{"formula": "ferroelectric SrBi2Nb2O9 (110)", "case": "alternate slab termination", "xc": "DFT-r2SCAN", "specific surface energy [J/m^2]": 0.96}
{"formula": "rock salt HoTe (100)", "sg": "No. 225", "xc": "DFT-r2SCAN", "specific surface energy [J/m^2]": 0.30}
{"formula": "hexagonal LaNi4B (10-12)", "sg": "No. 191", "case": "spin polarisation off", "xc": "DFT-r2SCAN", "specific surface energy [J/m^2]": 1.75}
{"formula": "monoclinic Al2SiTe (001)", "sg": "No. 12", "xc": "DFT-r2SCAN", "specific surface energy [J/m^2]": 0.03}
{"formula": "monoclinic Mg2ZnS3 (33-1)", "sg": "No. 9", "xc": "DFT-r2SCAN", "specific surface energy [J/m^2]": 0.63}
{"formula": "orthorhombic Ba3Ag4Sn4 (100)", "sg": "No. 71", "xc": "DFT-r2SCAN", "specific surface energy [J/m^2]": 0.57}
{"formula": "SrZnGe2", "sg": "Cmcm", "case": "(001) surface", "xc": "DFT-r2SCAN", "specific surface energy [J/m^2]": 0.70}
{"formula": "Sr2SnS4", "sg": "Ama2", "case": "(001) surface", "xc": "DFT-r2SCAN", "specific surface energy [J/m^2]": 0.44}
{"formula": "orthorhombic Tl5Pb (100)", "sg": "No. 65", "xc": "DFT-r2SCAN", "specific surface energy [J/m^2]": 0.36}
{"formula": "tetragonal ordered PbZr0.25Ti0.75O3 (100)", "sg": "No. 107", "xc": "DFT-r2SCAN", "specific surface energy [J/m^2]": 0.82}
{"formula": "hexagonal Mn6Si2B (11-20)", "sg": "No. 189", "xc": "DFT-r2SCAN", "specific surface energy [J/m^2]": 1.94}
{"formula": "triclinic LiAl7Ti8N16 (301)", "sg": "No. 2", "xc": "DFT-r2SCAN", "specific surface energy [J/m^2]": 1.45}
{"formula": "tetragonal CdI2 (114)", "sg": "No. 122", "xc": "r2SCAN+rVV10", "specific surface energy [J/m^2]": 0.31}
{"formula": "tetragonal LiPdBi (211)", "sg": "No. 107", "xc": "DFT-r2SCAN", "specific surface energy [J/m^2]": 0.49}
{"formula": "LaIr4In6", "sg": "I-42m", "case": "(101) surface", "xc": "DFT-r2SCAN", "specific surface energy [J/m^2]": 1.21}
{"formula": "monoclinic Ag2MgSiSe3S (001)", "sg": "No. 8", "xc": "DFT-r2SCAN", "remark": "may be polar", "specific surface energy [J/m^2]": 1.02}
{"formula": "rhombohedral Sr3In4O9 (01-15)", "sg": "No. 155", "xc": "DFT-r2SCAN", "specific surface energy [J/m^2]": 1.05}
{"formula": "Bi4P3Te", "sg": "Pm", "case": "(001) surface", "xc": "r2SCAN+rVV10", "specific surface energy [J/m^2]": 0.36}
{"formula": "Nb4CoSi", "sg": "P4/mcc", "case": "(110) surface, no spin", "xc": "DFT-r2SCAN", "specific surface energy [J/m^2]": 2.74}
{"formula": "hexagonal CaRh3B2 (10-11)", "sg": "No. 191", "xc": "DFT-r2SCAN", "specific surface energy [J/m^2]": 1.85}
{"formula": "SrAg2SnS4", "sg": "I222", "case": "(010) surface", "xc": "DFT-r2SCAN", "specific surface energy [J/m^2]": 0.24}
{"formula": "Hf3Si2", "sg": "P4/mbm", "case": "(110) surface", "xc": "DFT-r2SCAN", "specific surface energy [J/m^2]": 2.41}
{"formula": "CaFeO3", "sg": "Pnma", "case": "(121) surface", "xc": "DFT-r2SCAN", "specific surface energy [J/m^2]": 0.98}
{"formula": "tetragonal Pb8Zr4Ti3GeO24 (100)", "sg": "No. 107", "xc": "DFT-r2SCAN", "specific surface energy [J/m^2]": 0.83}
{"formula": "tetragonal Re2FeGe (211)", "sg": "No. 119", "xc": "DFT-r2SCAN", "specific surface energy [J/m^2]": 1.78}
{"formula": "orthorhombic ZnGaAlO4 (121)", "sg": "No. 74", "xc": "DFT-r2SCAN", "remark": "may be polar", "specific surface energy [J/m^2]": 1.73}
{"formula": "monoclinic Bi3InSe6 (001)", "sg": "No. 6", "xc": "r2SCAN+rVV10", "specific surface energy [J/m^2]": 0.15}
{"formula": "cubic Pd5Se8 (100)", "sg": "No. 216", "xc": "DFT-r2SCAN", "specific surface energy [J/m^2]": 0.43}
{"formula": "monoclinic BiMgS2Br (001)", "sg": "No. 12", "xc": "DFT-r2SCAN", "specific surface energy [J/m^2]": 0.23}
{"formula": "cubic Lu2CdO4 (310)", "sg": "No. 227", "xc": "DFT-r2SCAN", "specific surface energy [J/m^2]": 1.44}
{"formula": "tetragonal BeGa2S4 (101)", "sg": "No. 121", "xc": "DFT-PBEsol", "specific surface energy [J/m^2]": 0.68}
{"formula": "sigma-phase Ta11Pt4 (310)", "xc": "DFT-r2SCAN", "specific surface energy [J/m^2]": 2.77}